First-principles data

r²SCAN+rVV10//rev-vdW-DF2 run on Langmuir–Hinshelwood step cyclo[C(C(C)(CH3))CHCHC(CH2)CHCH](a) + O(a) → cyclo[C(C(C)(CH3))CHCC(CH2)CHCH](a) + OH(a) over Ru(0001) (remark: the same calculation in rev-vdW-DF2 missed its lab check) finished: barrier height from the separately adsorbed reactants = 1.89 eV